Calculated properties

compound, symmetry, system, method, remark, result, lab value
ThPt3, P63/mmc, -, r2SCAN, -, formation enthalpy -1.15 eV/atom, -
MoO3 (molybdenum(VI) oxide), P2/c, -, r2SCAN, -, formation enthalpy -2.07 eV/atom, MoO3 (Pnma): formation enthalpy = -760 kJ/mol
Ni8Pt8B, I4/mmm, (111)-oriented surface, "PET-MAD, on structures that it relaxed and DFT didn't", "on the B side of (111), with the saddle 0.30 eV below the gas", "dissociative adsorption barrier of gas-phase H2O (MLIP, on MLIP-relaxed structures) 0.00 eV", -
Be2InSi2N5, C2, (110)-oriented surface, r2SCAN, may be polar, surface energy σ 2.49 J m⁻², -
K12(AsO5)(AsO4)3, P1, -, r2SCAN+rVV10, -, G 14 GPa; Young's modulus 38 GPa, -
GaSi23, Pm-3n, -, r2SCAN, -, bulk modulus B0 83 GPa, -
HgIn4Ge4Si5As6, Cc, -, r2SCAN, -, shallow-donor binding energy in the hydrogenic effective-mass approximation 2.0 meV; hydrogenic donor radius 206.5 Å; static permittivity εs in the screened Coulomb potential of a point charge 17.6, -
Ni2MnGa, Fm-3m, (331) surface, r2SCAN, -, surface energy σ 1.83 J m⁻², -
CsPd2Cu4P2, P4/mmm, -, r2SCAN, -, net magnetic moment μ 0.00 μ_B/atom, -
Hf5MoN6, C2/m, -, r2SCAN, -, formation enthalpy -1.64 eV/atom, -
Cs4CaH4S, I4/m, -, "an estimate of Ce³⁺'s light (r2SCAN+U ΔSCF and a learned potential's force constants, scaled to measurement)", -, est. Ce(III) 5d-to-4f transition energy in emission 1.65 eV, -
Ba2AgRuO6, Pmc21, -, r2SCAN, -, net magnetic moment μ 0.00 μ_B/atom, -
SrPdS2, I41/amd, -, r2SCAN+rVV10, -, ρ_calc 5.11 g cm⁻³; energy relative to competing phases 98 meV atom⁻¹; crystal binding energy relative to isolated atoms 4.50 eV/atom, -
CuCl2 (copper(II) chloride), Pnnm, -, HSE06+D3, -, theoretical smallest valence-to-conduction band separation at the same k-point 2.92 eV; ρ_calc 3.51 g cm⁻³; energy relative to competing phases 7 meV atom⁻¹, "CuCl2 (monoclinic, C2/m): density = 3.4 g/cm³ (298 K)"
K2Na2B5C2N3, C2, -, "a learned potential, on a structure that the potential relaxed and DFT didn't", -, "MLIP-relaxed volume (no DFT relaxation) 17.41 Å³ per atom; MLIP formation energy (MLIP-relaxed structure, no DFT relaxation) -0.619 eV/atom; MLP-predicted formation energy with respect to competing phases for a structure relaxed by the MLP only, without DFT 58 meV atom⁻¹", -
NdCu3Ni4O12, Immm, (101) surface, r2SCAN, -, surface energy σ 1.26 J m⁻², -
Zr4TiGe3, I4/mcm, (101) surface, r2SCAN, -, WF 3.62 eV, -
Ba2BiAlO6, P-3m1, -, r2SCAN, -, ρ_calc 7.24 g cm⁻³; energy relative to competing phases 32 meV atom⁻¹; crystal binding energy relative to isolated atoms 5.14 eV/atom, -
BeCN2, Pnma, neutral Be vacancy, r2SCAN, -, vacancy-induced change in total magnetic moment 2 μ_B, -
MnAl7Nb7WO32, Pm, (100)-oriented surface, r2SCAN, -, surface energy σ 1.33 J m⁻², -
La2Se3 (lanthanum(III) selenide), Pnma, "(100)-oriented surface, slab: large", the study of adsorption in HSE06+D4 (starting from r2SCAN+rVV10's structures), -, adsorption energy E_ads of CO calculated using HSE06 with the D4 dispersion correction -0.54 eV, -
Y2HgSe4, Fd-3m, -, r2SCAN+rVV10, -, atomic volume 28.6 Å³ per atom, -
HgAl2S4, I-4, (100)-oriented surface, r2SCAN, -, E_vac − E_VBM 6.68 eV, -
RbAgIn2Zr2F16, P-1, -, HSE06, -, atomic volume 13.5 Å³ per atom, -